Q: What does DFT-HSE06 give for TiCu3S4 (P-43m) (remark: doubtful: the average over energy may be far from the value at the Fermi level itself, and can even change the other way)?
A: The DOS near E$_F$ (about ±0.2 eV) is 0.641 states/eV per atom.

Task: estimate the DFT-PBEsol result for Al4P3As (R3m).
Answer: bulk modulus K 83 GPa